Calculated properties

[GGA-PBEsol] Na6CSe (R-3m): ΔEf = 0.2 eV/atom
[GGA-PBEsol] tetragonal GeHgSTe (P4/mmm): ΔEf = 0.0 eV/atom
[rev-vdW-DF2] orthorhombic F₄MgPb (Pmn2₁): ΔEf = -2.9 eV/atom
[GGA-PBE] orthorhombic Ag₁₁CuSn₄ (Amm2): ΔEf = 0.0 eV/atom
[MACE-MPA-0 (machine-learned potential)] CdPbSe2 (P-4m2): ΔEf = -0.5 eV/atom
[DFT-LDA] tetragonal AgO₄Re (I4₁/a) (remark: doubtful: it includes the strain energy of another functional's geometry): ΔEf = -1.4 eV/atom [measured: formation enthalpy -176 kcal/mol (298 K)]
[GGA-PBE] rhombohedral B₆TiW₂ (R-3m): ΔEf = -0.5 eV/atom
[vdW-DF] alpha-CsO₄Re (I4₁/amd): ΔEf = -2.2 eV/atom [measured: CsO4Re (Pnma): formation enthalpy -1076 kJ/mol (298 K)]
[GGA-PBEsol] monoclinic CoNiRu₂Si₄ (Pm) (remark: doubtful: it includes the strain energy of another functional's geometry): ΔEf = -0.6 eV/atom
[GGA-PBEsol] tetragonal As₂CaPd₂ (I4/mmm) (remark: doubtful: it includes the strain energy of another functional's geometry): ΔEf = -0.7 eV/atom
[DFT-LDA] Ga3Al2P5 (R3m): ΔEf = -0.5 eV/atom
[GGA-PBEsol] orthorhombic BrCsI₂Sn (Imma), Imma order: ΔEf = -1.2 eV/atom
[PW91] cubic PdSi (Pm-3m): ΔEf = -0.2 eV/atom [measured: PdSi (Pnma): formation enthalpy -57.7 kJ/mol (298 K)]
[GGA-PBEsol] orthorhombic Cs₂MnS₂ (Ibam) (remark: doubtful: it includes the strain energy of another functional's geometry): ΔEf = -0.9 eV/atom
[GGA-PBEsol] trigonal AlIn₂N₂Sb (P3m1): ΔEf = -0.3 eV/atom
[GGA-PBEsol] orthorhombic CHf₄N₃ (Pmmm) (remark: doubtful: it includes the strain energy of another functional's geometry): ΔEf = -1.8 eV/atom
[DFT-LDA] InCoO3 (Pm-3m) (remark: doubtful: it includes the strain energy of another functional's geometry): ΔEf = -1.2 eV/atom
[r²SCAN] tetragonal AsClF₂La₂ (P4mm): ΔEf = -3.1 eV/atom
[LAK] tetragonal NbO₆SnSr₂ (P4/mmm) (remark: doubtful: it includes the strain energy of another functional's geometry): ΔEf = -2.8 eV/atom
[SevenNet-0+D3(BJ) (machine-learned potential)] monoclinic O₆Pb₂TiZr (P2₁/c): ΔEf = -2.4 eV/atom
[r²SCAN] TaWMo2P4 (Amm2): ΔEf = -0.7 eV/atom
[WC] triclinic AgF₆Pb (P-1) (remark: doubtful: it relaxed to a cell whose proportions differ from the given one's by over 8%): ΔEf = -1.6 eV/atom
[WC] rhombohedral Fe₂HfO₆Pb (R32) (remark: not the ground state; doubtful: it includes the strain energy of another functional's geometry): ΔEf = -1.9 eV/atom
[PET-OMat-S (machine-learned potential)] hexagonal AsSe₄V (P-6m2) (remark: doubtful: it includes the strain energy of another functional's geometry): ΔEf = -0.2 eV/atom